subsurface C interstitial at the Mo(321) stepped surface, 1.8 C/nm², most stable site at depth ≤ 2.15 Å / RPBE on rescaled rev-vdW-DF2 geometries (remark: the same calculation in rev-vdW-DF2 missed its lab check on pure metals) / ΔE_abs of C vs. gas-phase CH4 − 2 H2 (negative = exothermic): 2.12 eV / energy difference ΔE with respect to C at the surface adsorption site: 0.78 eV
O at a subsurface interstitial site of the Al/Sc-terminated Al3Sc(111) surface, 1.1 O nm⁻², minimum-energy site for 2.15 Å ≤ depth ≤ 4.3 Å / rev-vdW-DF2 (remark: this method missed its lab check on pure metals) / reaction energy for H2O(g) → O(absorbed) + H2(g) (negative if exothermic): -0.86 eV / energy difference ΔE with respect to O at the surface adsorption site: 1.41 eV
O absorbed interstitially just under the (111) surface of Cu, 2.0 O/nm², most stable site at depth ≤ 2.15 Å / RPBE on rescaled rev-vdW-DF2 geometries (remark: the same calculation in rev-vdW-DF2 missed its lab check on pure metals) / reaction energy for H2O(g) → O(absorbed) + H2(g) (negative if exothermic): 2.43 eV / energy difference ΔE with respect to O at the surface adsorption site: 1.45 eV
interstitial fluorine just below the silicon-terminated (111) surface of CoSi2, 2.0 F/nm², most stable site at depth ≤ 2.58 Å / BEEF-vdW on rescaled rev-vdW-DF2 geometries (remark: the same calculation in rev-vdW-DF2 missed its lab check on pure metals; the thin clean slab is slightly more stable with its upper planes slid) / absorption energy E_abs of F referenced to HF(g) − 1/2 H2(g) (negative when exothermic): 2.58 eV / energy difference ΔE with respect to F at the surface adsorption site: 3.76 eV
O absorbed interstitially just under the Al-terminated (001) surface of CuAl2 (θ phase), 1.4 O/nm², most stable site at depth ≤ 2.15 Å / RPBE on rescaled rev-vdW-DF2 geometries (remark: the same calculation in rev-vdW-DF2 missed its lab check on pure metals) / reaction energy for H2O(g) → O(absorbed) + H2(g) (negative if exothermic): -0.74 eV / energy difference ΔE with respect to O at the surface adsorption site: 0.94 eV
interstitial hydrogen just below the scandium-terminated (010) surface of ScSi, axes c < a < b, 1.7 H atoms/nm², most stable site 2.15 to 4.3 Å deep / rev-vdW-DF2 (remark: this method missed its lab check on pure metals) / reaction energy ΔE for 1/2 H2(g) → absorbed H (ΔE < 0 exothermic): -0.22 eV / energy difference ΔE with respect to H at the surface adsorption site: 0.12 eV
interstitial hydrogen just below the silicon-terminated (110) surface of Mo3Si, 1.5 H/nm², most stable site at depth ≤ 2.15 Å / rev-vdW-DF2 (remark: this method missed its lab check on pure metals) / reaction energy ΔE for 1/2 H2(g) → absorbed H (ΔE < 0 exothermic): 0.69 eV / energy difference ΔE with respect to H at the surface adsorption site: 0.78 eV
subsurface interstitial O under the Al/Ni-terminated NiAl(110) surface, 1.4 O atoms/nm², most stable site 2.15 to 4.3 Å deep / RPBE on rescaled rev-vdW-DF2 geometries (remark: the same calculation in rev-vdW-DF2 missed its lab check on pure metals) / reaction energy for H2O(g) → O(absorbed) + H2(g) (negative if exothermic): 1.80 eV / energy difference ΔE with respect to O at the surface adsorption site: 2.25 eV
Si-terminated C54-TiSi2(111) with subsurface interstitial S, axes a < b < c, 1.5 S atoms/nm², most stable site up to 2.15 Å deep / BEEF-vdW on rescaled rev-vdW-DF2 geometries (remark: the same calculation in rev-vdW-DF2 missed its lab check on pure metals; the clean surface is partly reconstructed; a host atom moved far off its site; metastable, as a structure with a displaced host atom lies lower) / reaction energy for H2S(g) → S(absorbed) + H2(g) (negative if exothermic): 2.13 eV / energy difference ΔE with respect to S at the surface adsorption site: 3.37 eV
interstitial oxygen just below the aluminum-terminated (110) surface of Al3Ta, 1.4 O nm⁻², minimum-energy site for 2.15 Å ≤ depth ≤ 4.3 Å / rev-vdW-DF2 (remark: this method missed its lab check on pure metals) / reaction energy for H2O(g) → O(absorbed) + H2(g) (negative if exothermic): 0.48 eV / energy difference ΔE with respect to O at the surface adsorption site: 2.11 eV
O absorbed interstitially just under the (110) surface of Ta, 1.6 O/nm², most stable site at depth ≤ 2.15 Å / r²SCAN+rVV10 on rescaled rev-vdW-DF2 geometries (remark: the same calculation in rev-vdW-DF2 missed its lab check on pure metals) / reaction energy for H2O(g) → O(absorbed) + H2(g) (negative if exothermic): -1.18 eV / energy difference ΔE with respect to O at the surface adsorption site: 1.80 eV
interstitial hydrogen just below the aluminum-terminated (100) surface of RuAl, 1.4 H/nm², most stable site at depth ≤ 2.15 Å / rev-vdW-DF2 (remark: this method missed its lab check on pure metals; has an imaginary mode, so a lower structure may lie near) / reaction energy ΔE for 1/2 H2(g) → absorbed H (ΔE < 0 exothermic): 0.46 eV / energy difference ΔE with respect to H at the surface adsorption site: 0.72 eV